Zr9O2N4 in P-3c1
functional: r2SCAN meta-GGA
bulk modulus K: 199 GPa

Na5CaBr7 in Cmcm
functional: r2SCAN+rVV10
energy separation between the two highest valence bands: 0.00 eV

monoclinic SnIn3La2Te6 in C2/m
functional: r2SCAN+rVV10
Te-5s N(EF) per eV per Te atom: 0.017
Te-5p N(EF) per eV per Te atom: 0.29

tetragonal Mg4CuO5 in I4/mmm
functional: r2SCAN+U
reflectivity at 450 nm: 7 %
reflectivity at 550 nm: 8 %
reflectivity at 633 nm: 9 %
reflectivity at 650 nm: 9 %

tetragonal AlAu2AgTe4 in I-42m
functional: r2SCAN+rVV10
atomic volume: 29.8 Å³ per atom

orthorhombic Bi2Ba3O in Pbam
functional: r2SCAN+rVV10
O 2p orbital occupancy per atom: 5.3
mean energy of the filled oxygen 2p states measured from the valence band edge: -2.64 eV

CaAg4 in I4/m
functional: r2SCAN meta-GGA
average QTAIM charge of Ca: 1.37 e
average QTAIM charge of Ag: -0.34 e

cubic Np3PbCs4O12 in Im-3m
functional: HSE06 hybrid DFT
calculated Eg (direct): 3.38 eV

orthorhombic Au6Cu6Sc in Immm
functional: r2SCAN meta-GGA
calculated band gap: 0.00 eV

NaLiPuCl6 in P-31c
functional: r2SCAN+rVV10
volume magnetization μ0M: 0.21 T

Au3SnBi in P21/c
functional: r2SCAN meta-GGA
Bi 6s orbital occupancy per atom: 1.9
centroid of the occupied Bi 6s PDOS (EF = 0): -11.05 eV
Bi 6p orbital occupancy per atom: 3.3
centroid of the occupied Bi 6p PDOS (EF = 0): -3.45 eV

monoclinic Sn3IrCa3 in C2/m
functional: r2SCAN meta-GGA
Ir 5d orbital occupancy per atom: 8.4
centroid of the occupied Ir 5d PDOS (EF = 0): -2.24 eV
Sn 5s orbital occupancy per atom: 1.6
centroid of the occupied Sn 5s PDOS (EF = 0): -7.41 eV
Sn 5p orbital occupancy per atom: 3.4
centroid of the occupied Sn 5p PDOS (EF = 0): -2.28 eV